* K₃NaS₂O₆ (P3̄m1), temperature: 300: Boltzmann equation in PET-MAD, on a structure that the potential relaxed and DFT didn't average κL at room temperature (MLIP, BTE) 1.21 W m-1 K-1, lattice thermal conductivity (LTC) along the highest-LTC direction, MLFF-based BTE, 300 K 1.36 W m-1 K-1, lattice contribution to the thermal conductivity at room temperature, minimized over direction (Boltzmann equation, ML interatomic potential) 0.92 W m-1 K-1, ratio of κL along the most conductive direction to that along the least conductive at room temperature (Boltzmann transport, ML interatomic potential) 1.48, isotopically pure mean κL at room temperature (MLIP, BTE) 1.22 W m-1 K-1, mean frequency-normalised phonon linewidth at room temperature from MLIP-based Boltzmann transport 6.03 %
* wurtzite MgSe (P63mc): r2SCAN, harmonic highest phonon frequency calculated with r²SCAN 343 cm^-1, min. cell-doubling phonon freq. (r2SCAN, imaginary as negative) 46 cm^-1, ω_upper/ω_lower of the lowest phonon gap (r2SCAN, 1 for no gap) 1.533
* TiOF (P42/m), double counting: following, bands: r2scan, kelvin: 600, wavelength: 5000: r2SCAN+DMFT at 600 K with no U on the anions, paramagnetic, at long wavelengths long-wavelength refractive index from DMFT 2.03
* BiSb₂Te₄ (R3̄m): optB86b-vdW mean atomic volume 32.8 Å3/atom